Computed values

GGA-PBEsol run on α-VSr2O4 in I4/mmm, tetragonal (remark: doubtful: differences from other cells or methods may come from unequal k-meshes, smearings or other settings) finished: net moment = 0.11 μB per atom
DFT-LDA run on Sc3BiS6 in P21/m, (010) surface, 7.5 Å film finished: ionization potential = 5.78 eV
PET-MAD-S 1.6 (machine-learned potential) run on Na3CaTa4N8 in R-3m finished: bulk modulus = 165 GPa
r²SCAN run on monoclinic Mn2V6Ti(100) slab in C2/m, monoclinic, thickness t = 4.4 Å (remark: doubtful) finished: surface energy = 2.44 J/m²